MPB, on r²SCAN with the gap of HSE06 gives AlSi₄C₄N (space group Cmc2₁) a shortest wavelength with anomalous dispersion in a waveguide of 502 nm.
DFT-r2SCAN predicts that Sn2Ta2O9 (space group P2/m) has a formation enthalpy of -2.46 eV per atom.
DFT-r2SCAN gives ZrTiCN (space group R3m) a calculated density of 6.11 g/cm3, an energy relative to competing phases of 69 meV per atom, a crystal binding energy relative to isolated atoms of 7.15 eV per atom and a N(E_F) of 0.30 per eV per atom.
r²SCAN+rVV10 predicts that Ta₂Ir₂InSb (space group P4̄m2) has a magnetization M of 0.00 μB per atom.
DFT-r2SCAN gives a (010)-oriented Ca₂ScTaO₆ surface (space group P2₁/m) a surface energy σ of 1.31 J/m^2.
DFT-r2SCAN gives Ga3PTe3 (space group Cc) a formation enthalpy of -0.41 eV per atom.
DFT-HSE06 predicts that Na3Li(CN2)2 (space group R-3) has a calculated minimum direct band gap of 4.74 eV.
DFT-r2SCAN gives a (0001)-oriented TmNb₃O₆ surface (space group P6₃22) (remark: may be polar) a surface energy σ of 2.19 J/m^2.
AMSET without the carriers' screening of phonons (r²SCAN's bands fitted to HSE06's, with spin-orbit coupling) gives Ba4Bi2Te (space group I-42d) (temperature: 600, bands: hse06, carriers: electrons, doping: 19) a thermoelectric power from AMSET for 10¹⁹ electrons/cm³ at 600 K of -405 μV/K, an AMSET-calculated power factor (PF) at 600 K, maximised over electron concentration of 3.7 μW/(cm K²), a peak n-type thermoelectric power factor S²σ at 600 K along the most favorable axis, from AMSET of 4.7 μW/(cm K²), a thermoelectric power factor (PF) anisotropy ratio, best/worst axis, with electron doping optimised for the best axis (AMSET, T = 600 K) of 1.5 and a peak n-type ZT at 600 K with an assumed lattice thermal conductivity of 0.20.
linear response in r²SCAN predicts that Sc2Os3Al (space group P63/mmc) has an electron-phonon coupling parameter λ_el-ph of 1.04.
r²SCAN+U+rVV10 gives MnV₃Cl₈ (space group P3̄m1) a magnetization M of 0.00 μB per atom.
r²SCAN+rVV10 gives a (001)-oriented AgIn₂AsTe₂ surface (space group I4̄m2) (remark: may be polar) a surface energy σ of 0.90 J/m^2.
DFT-r2SCAN predicts that CdSc₂O₄ (space group Fd3̄m) (temperature: 300) has a lattice thermal conductivity along the most conductive direction at 300 K (BTE, r2SCAN) of 13.61 W/(m K), a direction-averaged phonon thermal conductivity of the isotopically pure crystal at 300 K from the Boltzmann transport equation with r2SCAN of 13.75 W/(m K), a relative weight of four-phonon processes in the scattering of heat-conducting phonons at 300 K (r2SCAN Boltzmann transport) of 4.1 %, a phonon mean free path at 50% cumulative lattice thermal conductivity at 300 K (BTE, r2SCAN) of 60.3 nm, a lattice thermal conductivity along the a axis at 300 K from the Boltzmann transport equation with r2SCAN of 13.61 W/(m K) and a lattice contribution to the thermal conductivity along b at 300 K (Boltzmann transport, r2SCAN meta-GGA) of 13.61 W/(m K).
r²SCAN+U predicts that LaTiSbO₆ (space group P6₃22) (temperature: 300) has a κ_L along c at 300 K (r2SCAN+U, phonon BTE) of 6.73 W/(m K).
r²SCAN+rVV10 gives GeSbPSe (space group R3m) a magnetization M of 0.00 μB per atom.
DFT-r2SCAN predicts that La₅Ir₃ (space group I4̄) has a volume per atom of 28.6 Å^3/atom.
DFT-r2SCAN predicts that La₃AlO (space group Pm3̄m) has a volume per atom of 25.6 Å^3/atom.
r²SCAN+U predicts that NiFeF₄ (space group Cmmm) (temperature: 300) (remark: without scattering by spins) has a phonon thermal conductivity κ_ph in the direction where it is highest, from the Boltzmann equation with r2SCAN+U at 300 K of 13.23 W/(m K), a κ_l,avg (300 K, isotopically pure, BTE, r²SCAN+U) of 9.53 W/(m K), a BTE-calculated LTC along the a axis at 300 K using r2SCAN+U of 7.28 W/(m K), a b-axis lattice thermal conductivity κ_l at T = 300 K from Boltzmann transport theory at the r²SCAN+U level of 7.94 W/(m K) and a κ_L along c at 300 K (r2SCAN+U, phonon BTE) of 13.23 W/(m K).
r²SCAN+rVV10 gives the (100) face of (SF₃)(BF₄) (space group P4̄) a surface energy σ of 0.06 J/m^2.
DFT-r2SCAN gives Mg8Cd2SeS9 (space group P3m1) a volume per atom of 23.5 Å^3/atom.
HSE06 with spin-orbit coupling, on the junction's k-mesh gives CdZnGa₃As₃S₂ (space group Cm) (donors: 5, acceptors: 5, bias: 0.3) a calculated energy gap E_g of the crystal forming the junction (spin-orbit interaction included) of 1.47 eV.
optB86b-vdW predicts that BiRu₃IrTe₃Se₄ (space group R3) has a calculated energy band gap of 0.00 eV.
DFT-r2SCAN gives CaIn₄Pb₅ (space group P4/mmm) a calculated density of 8.93 g/cm3, an energy relative to competing phases of 30 meV per atom, a crystal binding energy relative to isolated atoms of 2.72 eV per atom and a N(E_F) of 0.49 per eV per atom.
a fit to the RPA's screening (on r²SCAN's bands) predicts that Sb₂S₅ (space group P2₁2₁2) has a reciprocal screening length of 1.18 Å⁻¹.